DFT results

Tb4Y12As15Te in Im-3m | r2SCAN+rVV10 | formation energy -1.84 eV per atom
CsTlTe in P21/m | HSE | calculated bandgap energy 1.92 eV
BaSnSeS in P21/c | r2SCAN+rVV10 | formation energy -1.47 eV per atom
HfNb3Se2 in P2_1/m | r2SCAN+rVV10 | formation energy -0.73 eV per atom